First-principles data

Crystal & Space group & lab value & Method & ρ [g cm⁻³] & ΔE vs. competing phases [meV atom⁻¹] & Cohesive energy [eV per atom] \\
\hline
orthorhombic GeS$_{2}$ & I2$_{1}$2$_{1}$2$_{1}$, no. 24 & GeS2 (orthorhombic, Fdd2): density = 2.94 g/cm³ (287 K); GeS2 (phase not stated): cohesive energy = 3.63 eV per atom (heats of formation) & r2SCAN+rVV10 & 3.36 & 26 & 3.78 \\